compound, symmetry, case, functional, result
La2TiN3, Immm, (103) surface, r²SCAN, ionization energy 2.88 eV
anti-Ruddlesden-Popper Sr4P2O, I4/mmm, -, r²SCAN, high-frequency dielectric constant ε∞ (r2SCAN) 6.33
CuMnTeO6, P42nm, (100) surface, r²SCAN, surface energy 1.10 J m⁻²
TiVO4, C2221, -, r²SCAN+U, formation energy per atom -2.85 eV atom⁻¹